## palladium silicide (Pd2Si) (P-62m), Hf solute, rich limits set by the pure elements or spontaneous vacancies, ignoring other compounds
RPBE on r2SCAN geometries results
remark: the same calculation in r2SCAN missed its lab check; this route is in doubt
equilibrium activation energy of diffusion by Pd vacancies, from its most stable site (Pd-rich): 4.14 eV
equilibrium activation energy of diffusion by Pd vacancies, from its most stable site (Si-rich): 1.61 eV